Simulation summary

dissociation of gaseous W(OH)3⁻ into W(OH)2 and OH⁻ / ωB97M-V//ωB97X-D3(BJ) (remark: not checked against measurements; a ground state's spin is unsure) / energy of dissociation at 0 K 3.22 eV
gas-phase dissociation of the weakly bound complex CHFBrI⁻ into CHFBr and I⁻ / ωB97M-V//ωB97X-D3(BJ) (remark: not checked against measurements) / energy of dissociation at 0 K 0.42 eV
formation of the ReO3⁻ product ion from gas-phase ReO3(NH2)⁻ by NH2 loss / ωB97M-V//ωB97X-D3(BJ) (remark: not checked against measurements) / energy of dissociation at 0 K 1.86 eV
gas-phase dissociation Ta(tBu)F4⁻ → TaF4 + tBu⁻ / ωB97M-V//ωB97X-D3(BJ) (remark: not checked against measurements) / energy of dissociation at 0 K 3.81 eV
splitting of GeF(OH)3⁺ in vacuum into neutral GeF(OH)2 and the OH cation / ωB97M-V//ωB97X-D3(BJ) (remark: not checked against measurements) / energy of dissociation at 0 K 5.98 eV
BBrI⁻(g) → BBr(g) + I⁻(g) / ωB97M-V//ωB97X-D3(BJ) (remark: not checked against measurements) / energy of dissociation at 0 K 0.71 eV
unimolecular decomposition FeBr(CO)3⁻ → Br + Fe(CO)3⁻ in vacuum / ωB97M-V//ωB97X-D3(BJ) (remark: not checked against measurements; a ground state's spin is unsure) / energy of dissociation at 0 K 4.24 eV
dissociation of gaseous CH2SH⁻ into CH2 and SH⁻, parent molecule: sulfanylmethyl radical / ωB97M-V//ωB97X-D3(BJ) (remark: not checked against measurements) / energy of dissociation at 0 K 2.14 eV
NH2 elimination from gaseous TiCl2(NH2)2⁺ yielding TiCl2(NH2)⁺ / ωB97M-V//ωB97X-D3(BJ) (remark: not checked against measurements) / energy of dissociation at 0 K 2.33 eV
splitting of PO(OH)⁺ in vacuum into neutral PO and the OH cation / ωB97M-V//ωB97X-D3(BJ) (remark: not checked against measurements) / energy of dissociation at 0 K 6.81 eV
CHF2O⁻(g) → CHF2(g) + O⁻(g), parent molecule: difluoromethoxy radical / ωB97M-V//ωB97X-D3(BJ) (remark: not checked against measurements) / energy of dissociation at 0 K 6.54 eV
gas-phase dissociation CF3SF5⁺ (in loosely held pieces) → SF4CF3⁺ (as loosely held pieces) + F, parent molecule: trifluoromethylsulfur pentafluoride / ωB97M-V//ωB97X-D3(BJ) (remark: not checked against measurements) / energy of dissociation at 0 K 0.62 eV
the gas-phase dissociation GeCl(NMe2)2⁻ → GeCl(NMe2)⁻ + NMe2 / ωB97M-V//ωB97X-D3(BJ) (remark: not checked against measurements) / energy of dissociation at 0 K 2.81 eV
gas-phase dissociation ZnCpMe⁺ (rearranged) → ZnMe + Cp⁺ / ωB97M-V//ωB97X-D3(BJ) (remark: not checked against measurements) / energy of dissociation at 0 K 3.25 eV
unimolecular decomposition MoF4(NH2)⁻ → F + MoF3(NH2)⁻ in vacuum / ωB97M-V//ωB97X-D3(BJ) (remark: not checked against measurements) / energy of dissociation at 0 K 5.53 eV
gas-phase dissociation SnMe2(iPr)⁺ → SnMe(iPr)⁺ + CH3 / ωB97M-V//ωB97X-D3(BJ) (remark: not checked against measurements) / energy of dissociation at 0 K 2.84 eV
gas-phase dissociation SiH3(iPr-amd)⁺ (rearranged) → SiH3⁺ + iPr-amd, iPr-amd: N,N'-diisopropylacetamidinato / ωB97M-V//ωB97X-D3(BJ) (remark: not checked against measurements) / energy of dissociation at 0 K 4.78 eV
the gas-phase dissociation i-C3F7I⁺ → CF3CICF3⁺ + F, parent molecule: heptafluoro-2-iodopropane / ωB97M-V//ωB97X-D3(BJ) (remark: not checked against measurements) / energy of dissociation at 0 K 3.55 eV
the gas-phase dissociation Ag(PMe3)⁺ → Ag + PMe3⁺ / ωB97M-V//ωB97X-D3(BJ) (remark: not checked against measurements) / energy of dissociation at 0 K 3.26 eV
gas-phase dissociation Ru(acac)(CO)⁺ → Ru(acac) + CO⁺, acac: acetylacetonato / ωB97M-V//ωB97X-D3(BJ) (remark: not checked against measurements; a ground state's spin is unsure) / energy of dissociation at 0 K 9.36 eV
splitting of BBr2(SH)⁺ in vacuum into neutral BBr2 and the SH cation / ωB97M-V//ωB97X-D3(BJ) (remark: not checked against measurements) / energy of dissociation at 0 K 4.85 eV
gas-phase dissociation HfCl2(NEt2)⁻ → HfCl(NEt2)⁻ + Cl / ωB97M-V//ωB97X-D3(BJ) (remark: not checked against measurements) / energy of dissociation at 0 K 5.49 eV
gas-phase dissociation RuCpH⁺ → RuH + Cp⁺ / ωB97M-V//ωB97X-D3(BJ) (remark: not checked against measurements; unsure, as CCSD(T) disagrees) / energy of dissociation at 0 K 4.96 eV
gas-phase dissociation NbCl5(AsH3)⁺ (in loosely held pieces) → NbCl4(AsH3) + Cl⁺ / ωB97M-V//ωB97X-D3(BJ) (remark: not checked against measurements; DFT may falsely share the charge between the ion's pieces) / energy of dissociation at 0 K 6.57 eV